Simulation summary

| crystal | case | functional | average Co–N(NH₃) bond distance [Å] | d_avg(Co–OH₂) [Å] | count of donated hydrogen bonds to outer-sphere water | number of hydrogen bonds accepted from outer-sphere water molecules |
|---|---|---|---|---|---|---|
| [Co(NH3)5(H2O)]3+ (solvent: water) | octahedral coordination, spin singlet | B3LYP-D4/C-PCM with 12 explicit outer waters | 1.966 | 1.977 | 13 | 0.00 |